Simulation summary

* HfMoN2 (P-6m2): GGA-PBEsol density of states within about 0.2 eV of the Fermi level 0.432 states/eV per atom